Simulation summary

r2SCAN-D4/SMD//B3LYP-D4 run on the aqueous reaction H2O + SiF(OH)2(CH2SiH3) → SiH3(CH3) + SiF(OH)3, undissociated molecules at 1 mol/L in pure water, no explicit solvent (remark: checked against only a few measurements) finished: ΔG of reaction (25 °C) = -95.6 kJ mol⁻¹
RPBE//rev-vdW-DF2 run on Ru(CH2C(CH)CH2) adsorbed on Al-terminated RuAl(100) (remark: the same calculation in rev-vdW-DF2 missed its lab check) finished: formation energy (reference species: Ru(s), CH4(g), H2(g)) = 5.78 eV
DFT (r2SCAN) run on amorphous InGaZnO4 cooled from the melt at 3 K/ps, O atom (bonded to 2 In and 2 Zn at 1.98 to 2.29 Å), undefected host, quenched structure no. 8 (remark: such values missed their lab check; a learned potential made the glass) finished: electric quadrupole coupling constant C_Q of the O-17 nucleus = 1.69 MHz, electric field gradient asymmetry parameter = 0.32
hybrid DFT (HSE06) run on an O vacancy with added NH near the interface of amorphous HfO2 on amorphous InGa3Zn2O8, 0.7 Å into the amorphous InGa3Zn2O8 from interface 1 (remark: one site in one model; the passivant doesn't stay bonded at the defect; this method missed its lab check) finished: Fermi contact coupling of 14N at the atom carrying the most spin, charge state +3 = 32.7 MHz